First-principles data

| Compound | Symmetry | Theory | Remark | Result |
|---|---|---|---|---|
| MoAl3 | C2/m | rev-vdW-DF2 | - | enthalpy of formation at 298 K (harmonic approximation) -0.303 eV/atom |
| B3Nb2 | Cmcm | RPBE//rev-vdW-DF2 | not checked against measurements | enthalpy of formation at 298 K (harmonic approximation) -0.783 eV/atom |
| BrZr | R-3m | RPBE//rev-vdW-DF2 | not checked against measurements; its phonons are doubtful | enthalpy of formation at 298 K from solid Zr and Br2 gas at 1 bar (harmonic approximation) -0.949 eV/atom |
| Ta3B4 | Immm | rev-vdW-DF2 | not checked against measurements | enthalpy of formation at 298 K (harmonic approximation) -0.782 eV/atom |
| Pt5Al3 | Pbam | RPBE//rev-vdW-DF2 | - | enthalpy of formation at 298 K (harmonic approximation) -0.894 eV/atom |
| orthorhombic P2W | - | r²SCAN+rVV10//rev-vdW-DF2 | not checked against measurements | ΔHf(298 K) from W(s) and P(s, black), harmonic approximation -0.420 eV/atom |
| gamma-Al4Cu9 | - | rev-vdW-DF2 | - | enthalpy of formation at 298 K (harmonic approximation) -0.211 eV/atom |
| beta-I2Pt | - | RPBE//rev-vdW-DF2 | not checked against measurements | enthalpy of formation at 298 K from solid Pt and I2 gas at 1 bar (harmonic approximation) -0.135 eV/atom |
| L12 NbZn3 | - | RPBE//rev-vdW-DF2 | not checked against measurements | enthalpy of formation at 298 K (harmonic approximation) -0.145 eV/atom |
| I4Mo | Cmc21 | RPBE//rev-vdW-DF2 | not checked against measurements; open d shells are described poorly without a U | enthalpy of formation at 298 K from solid Mo and I2 gas at 1 bar (harmonic approximation) -0.106 eV/atom |
| rock-salt CTa | - | rev-vdW-DF2 | not checked against measurements | enthalpy of formation at 298 K (harmonic approximation) -0.692 eV/atom |
| F3Rh | R-3c | RPBE//rev-vdW-DF2 | not checked against measurements | enthalpy of formation at 298 K from solid Rh and F2 gas at 1 bar (harmonic approximation) -1.390 eV/atom |